DFT results

Formula; Case; Theory; Remark; Electron barrier height for polarization directed away from the interface [eV]; Electron barrier height for polarization directed toward the interface [eV]; Hole Schottky barrier height with polarization pointing away from the interface [eV]; EF − EV at the interface that the polarisation points towards [eV]
thin-film AlN(0001) capacitor (wurtzite phase, IrO2-terminated SrIrO3(001) electrodes, short-circuited); 8 cation planes thick, cubic perovskite SrIrO3 strained to fit the film, single domain; RPBE on r2SCAN+rVV10 geometries; "the same calculation in HSE06 missed its lab check; an electrode reconstructed; an interface reacted"; 2.94; 2.48; 1.38; 1.84